Simulation summary

Q: What does r2SCAN meta-GGA give for Al3SbAs2 (P-3m1)?
A: The bulk modulus is 79 GPa.

Task: estimate the r2SCAN+D3(BJ)-ATM result for La4PSe3 (I4/mmm) (+2.25% biaxial strain in the (001) plane, other dimensions held).
Answer: density of states within about 0.2 eV of the Fermi level 0.517 states/eV per atom

Q: What does r2SCAN meta-GGA give for Ti5Ru3Ga2 (P3m1)?
A: The calculated band gap is 0.00 eV.

Task: estimate the PET-OMat-S (machine-learned potential) result for PtCo3Ag3Cu (P-4m2).
Answer: bulk modulus 142 GPa

Task: estimate the DFT (PBEsol) result for NaBaTiBiO6 (F-43m).
Answer: bulk modulus 148 GPa

Q: What does PET-OMat-S (machine-learned potential) give for Ta3MnO8 (Cm) (remark: not the ground state)?
A: The shear modulus (Hill average) is 49.90 GPa, the Young's modulus (Hill average) is 136.0 GPa, the Poisson's ratio (Hill average) is 0.363, the longitudinal speed of sound in a polycrystal is 5.696 km/s, the transverse speed of sound in a polycrystal is 2.644 km/s and the elastic Debye temperature is 367.2 K.

Task: estimate the HLE17 result for Cd3GeO4 (P1).
Answer: mean electron effective mass 0.38 m_e

Q: What does rVV10 give for C6H8O4 (P1) (at 4 GPa)?
A: The calculated smallest direct gap is 3.105 eV.

Q: What does MACE-MPA-0 (machine-learned potential) give for BaPd2O4 (P2_1/m)?
A: The lowest optical phonon at the zone centre (negative if imaginary) is 49.10 cm⁻¹.

Q: What does r2SCAN meta-GGA give for KNdO2 (R-3m) (+1.5% biaxial strain in the (10-10) plane, other dimensions held)?
A: The net magnetic moment is 0.75 μB/atom.

Task: estimate the MACE-MPA-0 (machine-learned potential) result for Ga2AlB2As5 (Imm2).
Answer: formation energy -0.07 eV/atom

Q: What does r2SCAN meta-GGA give for MgCd4S3Se2 (R3m)?
A: The mean electron effective mass is 0.16 m_e.

Q: What does DFT (PBEsol) give for AuPdIn2 (P3m1)?
A: The density is 11.25 g/cm³, the mean distance to the nearest neighbour is 2.750 Å, the lattice constant a is 3.208 Å, the lattice constant c is 8.830 Å and the mean distance from the Pd site to its 6 nearest neighbours is 2.734 Å.

Task: estimate the HSE06 hybrid DFT result for CdZn7O8 (P3m1) (+2% biaxial strain in the (11-20) plane).
Answer: strain normal to the (11-20) plane -2.047 %

Task: estimate the LDA (VWN) result for RuBi2 (Fm-3m).
Answer: calculated band gap 0.00 eV

Task: estimate the DFT (PBEsol) result for Al6As5Sb (P3m1).
Answer: transverse speed of sound in a polycrystal 3.121 km/s and elastic Debye temperature 359.3 K

Task: estimate the r2SCAN meta-GGA result for Hf3ZrFe4 (I4/mmm) (I4/mmm order with 50% unlike pairs) (remark: doubtful: two programs disagree under PBEsol).
Answer: formation energy -0.12 eV/atom

Task: estimate the PET-OMat-S (machine-learned potential) result for VAu (P4/mmm).
Answer: shear modulus (Hill average) 55.72 GPa, Young's modulus (Hill average) 148.5 GPa, elastic constant C11 203.7 GPa, elastic constant C12 101.2 GPa, elastic constant C13 125.4 GPa and elastic constant C33 227.5 GPa

Task: estimate the PBEsol+SOC result for GdAgOSe (P4/nmm) (+1.5% biaxial strain in the (001) plane).
Answer: net magnetic moment 1.74 μB/atom

Q: What does revTPSS give for Ba2Cd2Sb2O (I4/mmm) (remark: doubtful: it includes the strain energy of another functional's geometry)?
A: The formation energy is -0.98 eV/atom.

Q: What does HSE06 hybrid DFT give for Ca2ZnTe3 (Immm)?
A: The calculated smallest direct gap is 1.629 eV and the hole mass (harmonic mean over directions) is 0.304 m_e.

Task: estimate the DFT (PBEsol) result for AgPS3 (Immm) (remark: doubtful: it relaxed to a cell whose proportions differ from the given one's by over 8%).
Answer: lowest optical phonon at the zone centre (negative if imaginary) -120.7 cm⁻¹, mean electronic relative permittivity 6.036, onset of strong absorption (10 per μm) 2.294 eV, reflectance at 589 nm 24.54 %, refractive index at 589 nm 2.924 and extinction coefficient at 589 nm 0.322

Task: estimate the HSE06 hybrid DFT result for gamma-Ge3N4 (Fd-3m) (-2.4% biaxial strain in the (110) plane).
Answer: calculated smallest direct gap 3.387 eV, median energy of the optical transitions 10.20 eV and mean in-plane stress, positive in tension -15.99 GPa

Task: estimate the MACE-MPA-0 (machine-learned potential) result for Hf5Zn (P4/mmm).
Answer: volume 20.9 Å³/atom

Task: estimate the rev-vdW-DF2 result for GeBi6Te10 (R-3m) (-1.2% biaxial strain in the (0001) plane).
Answer: energy relative to the unstrained cell 2.008 meV/atom and mean in-plane stress, positive in tension -0.779 GPa

Q: What does HSE06 hybrid DFT give for SrO2 (I4/mmm) (-2% uniaxial strain along [100])?
A: The calculated band gap is 4.60 eV.

Q: What does DD-PBE0 give for NaHCl2 (Pnnm) (+1.5% uniaxial strain along [010])?
A: The calculated smallest direct gap is 8.796 eV.

Q: What does r2SCAN meta-GGA give for Sc3TiO (Pm-3m) (remark: not the ground state)?
A: The density is 3.690 g/cm³, the mean distance to the nearest neighbour is 2.421 Å, the lattice constant a is 4.472 Å and the mean distance from the Ti site to its 12 nearest neighbours is 3.162 Å.

Task: estimate the DFT-LDA result for HfVSi4C6 (Cm).
Answer: net magnetic moment 0.07 μB/atom

Task: estimate the r2SCAN+rVV10 result for K2BaTa2O7 (I4/mmm).
Answer: hole mass (harmonic mean over directions) 1.688 m_e

Q: What does SevenNet-0 (machine-learned potential) give for TaCu3Al2 (P6_3/mmc)?
A: The formation energy is -0.16 eV/atom.

Task: estimate the HSE06 hybrid DFT result for Li4CuBr5 (R3m) (+2% uniaxial strain along [11-20], other dimensions held).
Answer: calculated band gap 3.31 eV